| Compound | Symmetry | Case | Functional | Result | measured |
|---|---|---|---|---|---|
| C6N4 | P21/c | (010) in-plane biaxial strain of +1.6% | DD-RSH-CAM | computed smallest direct gap 4.615 eV | - |
| triclinic NbS3 | - | (001) in-plane biaxial strain of +1.6% | SCAN+rVV10 | computed smallest direct gap 0.797 eV | unstrained NbS3 (type II, P21/m): band gap = 0.38 eV (Peierls gap 2Δ of the charge-density-wave state) |
| S | P3221 | - | HSE06+D3 | computed smallest direct gap 3.638 eV; mh* (harmonic average over directions) 1.642 m₀ | - |
| C2H6N10S2 | P-1 | -1% biaxial strain in the (001) plane | HSE06+D3 | computed smallest direct gap 3.466 eV; strain energy Es 0.590 meV atom⁻¹; average in-plane normal stress (+ tensile, − compressive) -0.495 GPa | - |
| Ag2SnPbTe4 | Fmm2 | - | HSE06 | computed smallest direct gap 1.536 eV; mh* (harmonic average over directions) 0.452 m₀ | - |
| C4H10 | P21/c | under an applied pressure of 2 GPa | HISS | computed smallest direct gap 9.689 eV | - |
| Al4SeS3 | P1 | on the lattice of Ga4SeS3 | HSE06+D3(BJ) | computed smallest direct gap 1.908 eV | - |
| InGa3As2P2 | Pmm2 | - | LDA | computed smallest direct gap 0.452 eV | - |
| N2S7 | P-1 | - | HSE06+D3(BJ) | computed smallest direct gap 3.040 eV | - |
| Zn4Cd6SeSTe8 | P1 | -1% biaxial strain in the (001) plane | sX-LDA | computed smallest direct gap 1.320 eV | - |
| Hf2TiS5Se | P3m1 | - | N12-SX | computed smallest direct gap 0.751 eV; median optical excitation energy 4.030 eV | - |
| NaCaYF6 | P3 | - | MVS | computed smallest direct gap 8.907 eV | - |